Calculated properties

| compound | space group | system | theory | result |
|---|---|---|---|---|
| orthorhombic ScIrGa₂ | Cmcm, No. 63 | +1.5% [010] uniaxial strain | r²SCAN | lattice constant a 4.192 Å; lattice constant b 9.782 Å; lattice constant c 6.547 Å; density 9.318 g/cm³; mean distance to the nearest neighbour 2.602 Å; shortest distance from Ga to its first shell of neighbours 2.538 Å |
| monoclinic Mg₄TaNbN₆ | Cm, No. 8 | (100) biaxial strain, ε = +2.4% | r²SCAN | lattice constant a 5.829 Å; lattice constant b 10.37 Å; lattice constant c 5.366 Å; density 4.660 g/cm³; mean distance to the nearest neighbour 1.983 Å; shortest distance from Mg to its first shell of neighbours 2.085 Å |
| trigonal Pt₅S₃Se₅Te₂ | P3m1, No. 156 | - | r2SCAN+D3(BJ) | lattice constant a 3.731 Å; lattice constant c 26.28 Å; density 9.024 g/cm³; mean distance to the nearest neighbour 2.504 Å; shortest distance from Pt to its first shell of neighbours 2.444 Å; longest distance from Pt to its first shell of neighbours 2.622 Å |
| rhombohedral In₄BP₄Sb | R3m, No. 160 | 3 GPa | r²SCAN | lattice constant a 4.029 Å; lattice constant c 50.56 Å; density 5.016 g/cm³; mean distance to the nearest neighbour 2.434 Å |